zinc blende aluminum monophosphide by GGA-PBE -> volume 21 Å³/atom
BaCa<sub>3</sub>F<sub>4</sub>Cl<sub>4</sub> in I4mm, tetragonal by PET-MAD-S 1.6 (machine-learned potential) -> volume 19 Å³/atom
SnCdSeTe(11-20) surface in R3m, rhombohedral, 4.3 Å thick by GGA-PBEsol -> surface energy 0.2 J/m2
HfZrN<sub>2</sub> in P-6m2, hexagonal, C<sub>N</sub> center, 1-in-18 replacement by GGA-PBE -> lattice constant a 3.177 Å, lattice constant c 5.473 Å, mean distance from the doped site to its 6 nearest neighbours 2.282 Å, change in volume per atom 0.422 %
3R-niobium(IV) sulfide in R3m, rhombohedral, isolated sheet, 3-layer by LDA -> density of states within about 0.2 eV of the Fermi level 0.845 states/eV per atom
Pb<sub>3</sub>CdSe<sub>2</sub>Te<sub>2</sub> in R3m, rhombohedral by PET-OMat-S (machine-learned potential) -> elastic constant C44 17.54 GPa
ScVSi4, (110) film, about 8 Å thick (on the ordered crystal's own axes), with Mg for the outermost Sc by LDA (remark: doubtful: the cells may differ in a second way, such as a distortion that only some of them made, so their differences needn't come from the stated change) -> work function 4.6 eV
CoCu(11-20) surface in P-6m2, hexagonal, 7.4 Å thick by GGA-PBE -> net magnetic moment 0.8 μB/atom
LiCa4GaAs4 in Cm, (010) surface, 6.4 Å film by PBE+D3(BJ) -> theoretical smallest direct gap 0.440 eV
Y2Ru3Ni in R-3m by GGA-PBE -> density of states within about 0.4 eV of the Fermi level 0.860 states/eV per atom
ZrTa<sub>2</sub>C<sub>3</sub>(10-10) surface in P-3m1, trigonal, 8.3 Å thick by GGA-PBEsol -> surface energy 4.0 J/m2
Pt<sub>3</sub>TeSe<sub>5</sub> in Cm, monoclinic, Te<sub>Se</sub> (q = 0) center (site 3 of 5), 27-atom cell, chemical potentials of the pure elements by PET-MAD-S 1.6 (machine-learned potential) (remark: doubtful: it includes the strain energy of another functional's geometry) -> formation energy 0.4 eV
2H-metallic silver(11-20) surface, 8.8 Å thick by EAM (force field) -> surface energy 0.8 J/m2; vs experiment: Ag (Fm-3m): mean surface energy 1.14 J/m² (crystal-vapor)
GeSi4 in C2/m, (001) surface, 8.3 Å film, hydrogen-capped by rSCAN (remark: doubtful: it includes the strain energy of another functional's geometry) -> surface energy relative to the bulk and H2 molecules 0.365 J/m²
Sn<sub>2</sub>CGe in P-4m2, tetragonal, V<sub>C</sub> (q = 0) center, 32-atom cell, chemical potentials of the pure elements by PBE+D3(BJ) (remark: doubtful: it includes the strain energy of another functional's geometry) -> formation energy -1.8 eV
CdBiO<sub>2</sub>Br in P2<sub>1</sub>/m, monoclinic by MACE-MPA-0+D3(BJ) (machine-learned potential) -> formation energy -1.4 eV/atom
Ge<sub>3</sub>C in P-4m2, tetragonal by GGA-PBEsol -> density of states within about 0.4 eV of the Fermi level 0.142 states/eV per atom, shear modulus (Hill average) 63.67 GPa, Young's modulus (Hill average) 158.6 GPa, energy of mixing from C and Ge in the Fd-3m structure 529.5 meV/atom, Poisson's ratio (Hill average) 0.246, longitudinal speed of sound in a polycrystal 5.790 km/s
BeGeAs<sub>2</sub> in R3m, rhombohedral, Se<sub>As</sub> center (next to 1 Be and 3 Ge), 1-in-14 replacement by LDA -> lattice constant a 3.805 Å, lattice constant c 18.48 Å, mean distance from the doped site to its 4 nearest neighbours 2.481 Å, change in volume per atom 0.764 %
Ta2VC3 in I4/mmm by PET-MAD-S 1.6 (machine-learned potential) -> volume 11 Å³/atom
In<sub>4</sub>TeSe<sub>2</sub>S in P3m1, trigonal, Bi<sub>Te</sub> center, 1-in-4 replacement by PBEsol+D3(BJ) (remark: doubtful: it includes the strain energy of another functional's geometry) -> substitution energy 1.1 eV
B19 TiPd(110) surface in Pmma, orthorhombic, 9.6 Å thick by optB86b-vdW (remark: doubtful: it includes the strain energy of another functional's geometry) -> surface energy 2.1 J/m2
TiNbAl<sub>6</sub> in C2/m, monoclinic, Ti<sub>Al</sub> (q = 0) center (next to 8 Al, 3 Nb and 1 Ti), simulation box of 24 atoms by GGA-PBEsol -> density of states within about 0.4 eV of the Fermi level 0.375 states/eV per atom
B2 CoTi(110) surface in Pm-3m, cubic, 12.7 Å thick by GGA-PBE (remark: doubtful) -> net magnetic moment 0.2 μB/atom
In<sub>2</sub>GaAlN<sub>4</sub>(11-20) surface in P3m1, trigonal, 8.4 Å thick by optB88-vdW (remark: doubtful: it includes the strain energy of another functional's geometry) -> surface energy 1.5 J/m2